m-ZrO2, substitutional C on the O site neighboring substitutional C on the O site, charge -1, spin 1/2, on the O site with 4 Zr at a mean 2.21 Å and the O site with 3 Zr at a mean 2.09 Å, about C1 symmetry, nucleus: Zr with 6 O at 2.08 to 2.29 Å and 1 C at 2.38 Å, 3.72 Å from the atom with the most spin by HSE06 (remark: hardly checked against measurements for such a metal; this charge is never the stable one; much of the isotropic part may be the PAW potential's error; the isotropic part is numerically unsure by about 3 MHz; the orbital term is left out, and may be large; the isotropic part lacks core polarization) => zirconium-91 principal hyperfine coupling (smallest in magnitude) 4.50 MHz, zirconium-91 principal hyperfine coupling (intermediate in magnitude) 5.64 MHz, A(⁹¹Zr) principal value (largest in magnitude) -9.30 MHz